Computed values

LuNbO4 in #141
functional: HSE06@PBE
calculated band gap: 6.06 eV

CdHgSe2 in Pmn21, (100) surface, 11.0 Å film
functional: r²SCAN
calculated band gap: 1.26 eV